First-principles data

| Formula | Symmetry | Method | Remark | Result |
|---|---|---|---|---|
| V3S5 | P1 | r2SCAN+U and PBEsol+U | signs depend on the cell's orientation | d11 7.3 pC/N; d12 8.5 pC/N; d13 -13.3 pC/N; d14 5.6 pC/N; d15 -4.6 pC/N; d16 -4.5 pC/N |
| KPrGeSe4 | No. 4 | r2SCAN+rVV10 and r2SCAN | signs depend on the cell's orientation | d34 3.4 pC/N; d36 -2.2 pC/N |
| aluminum monoxycarbide | No. 33 | DFT-r2SCAN | signs depend on the cell's orientation | d15 -0.7 pC/N; d24 -3.0 pC/N; d31 -2.5 pC/N; d32 -2.4 pC/N; d33 7.0 pC/N |
| Ag4HgSi2S7 | No. 9 | DFT-r2SCAN | signs depend on the cell's orientation | d11 -1.7 pC/N; d12 -5.8 pC/N; d13 5.4 pC/N; d15 11.8 pC/N; d24 -17.0 pC/N; d26 -31.8 pC/N |
| Y3CuSiS7 | No. 173 | DFT-r2SCAN | signs depend on the cell's orientation | d14 -1.9 pC/N; d15 -6.9 pC/N; d31 -11.8 pC/N; d33 30.7 pC/N |
| PtSi3As2 | No. 1 | DFT-r2SCAN | signs depend on the cell's orientation | d21 1.1 pC/N; d22 -2.5 pC/N; d23 0.7 pC/N; d24 0.7 pC/N; d25 -0.4 pC/N; d26 1.0 pC/N |
| SrWN3 | No. 1 | DFT-r2SCAN | signs depend on the cell's orientation | d21 2.3 pC/N; d22 -8.9 pC/N; d23 0.5 pC/N; d24 7.7 pC/N; d25 1.1 pC/N; d26 5.3 pC/N |
| PdSi3P2 | P1 | DFT-r2SCAN | signs depend on the cell's orientation | d21 1.5 pC/N; d22 -3.4 pC/N; d23 0.9 pC/N; d24 0.6 pC/N; d25 -1.2 pC/N; d26 2.1 pC/N |
| Ba4As2O | No. 107 | r2SCAN+rVV10 and r2SCAN | signs depend on the cell's orientation | d15 32.1 pC/N; d31 -7.7 pC/N; d33 17.9 pC/N |
| SrBi4Si3O13 | P63 | DFT-r2SCAN | signs depend on the cell's orientation | d14 7.9 pC/N; d15 3.5 pC/N; d31 -0.8 pC/N; d33 13.2 pC/N |
| Cu2ZnSiTe2S2 | No. 5 | DFT-r2SCAN | signs depend on the cell's orientation | d34 0.0 pC/N; d36 0.0 pC/N |
| PZT 80/20 | No. 8 | DFT-r2SCAN | signs depend on the cell's orientation | d31 34.2 pC/N; d32 5.3 pC/N; d33 -42.2 pC/N; d35 24.3 pC/N |